1. La2PdCu [Amm2]: DFT-r2SCAN ωp 3.93 eV, Fermi-surface rms average of vF 3.94 ×10⁵ m/s, ρλ 13.4 ×10⁻¹⁶ Ω m², plasma frequency along the direction where it is lowest 3.48 eV, plasma frequency along the direction where it is highest 4.35 eV, ρλ product along the best axis 10.7 ×10⁻¹⁶ Ω m²
2. LiCdNp2O8 [C2/m]: DFT-HSE06 computed minimum direct band gap 2.38 eV